First-principles data

crystal; case; functional; remark; result
amorphous AlN; reaction Al-N + HF → Al-F + H-N of one molecule with one Al-N bond, at one 1.86 Å bond picked as typical, with the attacked Al bonded to 4 N, and the leaving N to 4 Al at angles of 84°, 112° and 136° to the bond, in the product; r2SCAN+rVV10; "a learned potential made the glass; other bonds change too; the molecule falls apart with no barrier; the attacked bond doesn't fully break"; "q_Bader(attacked Al) 2.44 e; Bader charge q(N) of the leaving atom -1.94 e; QTAIM charge of the molecule's F atom -0.93 e; Bader charge on the transferred H atom 0.30 e"
amorphous In-Ga-Zn oxide (In:Ga:Zn = 3:1:1); O atom (neighbours Ga at 1.85 Å (which has 4 O), In at 2.10 Å (5 O), In at 2.19 Å (6 O)), defect-free, quenched sample 2, 1 eV broadening, energy scale calibrated to ZnO's measured peak; r2SCAN with a full core hole; "such values missed their lab check; a learned potential made the glass"; "oxygen K-edge photoabsorption onset (defined by σ reaching 0.25 Mb) 532.02 eV; centroid energy of the O K-edge absorption spectrum between 528 and 548 eV 538.21 eV; position of the 1st of 2 absorption peaks at the O K edge 533.8 eV; O K-edge photoabsorption peak location (no. 2 of 2) 537.5 eV"
180° domain wall on (100) in ferroelectric orthorhombic Pca2_1 Hf₀.₅Zr₀.₅O₂ with Hf substituted for Zr at the wall; no reversal of the tetragonal pattern, no shift between polar layers, [001]-ordered alternating cation planes, defect charge 0 e, site (0.5, 0, 0.5) in the nonpolar parent cell, areal defect density on the wall 1/(51 Å²); r2SCAN on r2SCAN+rVV10 geometries; not checked against measurements; magnitude of ΔE between the domains on either side of the wall 0.002 eV
the gas-phase dissociative ionization e⁻ + BF2I → BF2 + I⁺ + 2 e⁻; -; CCSD(T)//ωB97X-D3(BJ); not checked against measurements; thermodynamic threshold energy at 0 K 13.73 eV